Compound; Space group; System; Theory; Remark; Volume [Å3/atom]
Ru4AgGa5; P4/mmm, #123; -; DFT (PBEsol); -; 14
MoMn2Al5; I4/mmm; -; hybrid DFT (HSE06); doubtful; 15
TlNiAlF6; P312, #149; ε_biax = +2.4% in the (0001) plane; PBEsol+U; -; 15
ordered MnAl0.5Ga0.5; P4/mmm, #123; -; HISS; doubtful; 16